Calculated properties

formula  symmetry  functional  electron effective mass [mₑ]
NpS2  Fm-3m  r2SCAN  5.90
Cs2Sr2BiSb  P4mm  r2SCAN+rVV10  0.23
Ca2NiIrO6  P2_1/c  r2SCAN+U  4.80
CaMgGe2O6  C2/c  r2SCAN  0.41
Cs2Pb2TeS2  C2/m  r2SCAN+rVV10  0.51
Cs2HgMnBr6  Fm-3m  r2SCAN+U+rVV10  0.21
RbAlP2S7  C2  r2SCAN+rVV10  1.30
K3PO3S  P2_1/m  r2SCAN  0.45